Computed values

NZr2(110) slab (space group I41/amd, No. 141), slab thickness = 7.9 Å / BEEF-vdW (remark: doubtful: it includes the strain energy of another functional's geometry) / specific surface energy 2.30 J/m2
ordered CdSe0.2Te0.8(010) slab (space group Imm2, No. 44), slab thickness = 11.3 Å / PBEsol / specific surface energy 0.29 J/m2
Al5Ni2Pt2Rh(110) slab (space group P4/mmm, No. 123), slab thickness = 8.3 Å / PBEsol / specific surface energy 1.58 J/m2
Ga2SrZn(001) slab (space group Cmcm, No. 63), slab thickness = 10.1 Å / PBEsol / specific surface energy 0.99 J/m2
RaO (space group P63/mmc), (11-20) surface, 3.9 Å film / PBEsol / specific surface energy 0.28 J/m2
Al5AuRu4(110) slab (space group P4/mmm, No. 123), slab thickness = 4.3 Å / PET-OMat-S (machine-learned potential) / specific surface energy 1.88 J/m2
CoGaGeRu(110) slab (space group F-43m, No. 216), slab thickness = 8.3 Å / r2SCAN / specific surface energy 1.20 J/m2
AlTa2W(110) slab (space group P4/mmm, No. 123), slab thickness = 7.0 Å / PBEsol / specific surface energy 2.44 J/m2
Y2InSn2 (space group P4/mbm), (100) surface, 11.6 Å film / LDA (remark: doubtful: it includes the strain energy of another functional's geometry) / specific surface energy 0.95 J/m2
TiZn3Zr2(101) slab (space group P4/mmm, No. 123), slab thickness = 6.1 Å / HSE06 (remark: doubtful: it includes the strain energy of another functional's geometry) / specific surface energy 2.07 J/m2
strontium peroxide(110) slab (space group Immm, No. 71), slab thickness = 9.1 Å / PBEsol+D3(BJ) (remark: doubtful: it includes the strain energy of another functional's geometry) / specific surface energy 0.71 J/m2
Al4Ca2CuPd(010) slab (space group Amm2, No. 38), slab thickness = 6.2 Å / r2SCAN+SOC (remark: doubtful: it includes the strain energy of another functional's geometry) / specific surface energy 1.33 J/m2
Pd7Ti(100) slab (space group I4/mmm, No. 139), slab thickness = 9.7 Å / HSE06 (remark: doubtful: it includes the strain energy of another functional's geometry) / specific surface energy 1.68 J/m2
BInP2(11-20) slab (space group R3m, No. 160), slab thickness = 9.1 Å / PBEsol / specific surface energy 0.09 J/m2
Ta2VO6 (space group C2/m), (010) surface, 3.7 Å film / r2SCAN / specific surface energy 1.00 J/m2
In2MgSr2(100) slab (space group P4/mbm, No. 127), slab thickness = 11.9 Å / HSE06 (remark: doubtful: it includes the strain energy of another functional's geometry) / specific surface energy 0.60 J/m2